Computed values

α-aluminum(III) oxide (space group No. 167), point defect Fe<sub>i</sub>, charge 0, spin 1, about S6 symmetry, nucleus: Al with 6 O at 1.85 to 1.98 Å, 2.79 Å from the atom with the most spin, mean of 6 alike / HSE06 (remark: the isotropic part lacks core polarization) / ²⁷Al principal hyperfine constant A<sub>ii</sub> (smallest in magnitude) 0.60 MHz / aluminum-27 A-tensor principal value ranked second by magnitude -1.98 MHz / principal ²⁷Al hyperfine coupling of largest magnitude -2.00 MHz
w-aluminium nitride, point defect N<sub>Al</sub>, charge -2, spin 1, about Cs symmetry, nucleus: Al with 4 N at 1.88 to 1.90 Å, 5.41 Å from the atom with the most spin, mean of 2 alike / HSE06 (remark: rough, as it's sensitive to the k-mesh; the isotropic part lacks core polarization) / ²⁷Al principal hyperfine constant A<sub>ii</sub> (smallest in magnitude) 2.96 MHz / aluminum-27 A-tensor principal value ranked second by magnitude 3.17 MHz / principal ²⁷Al hyperfine coupling of largest magnitude 3.70 MHz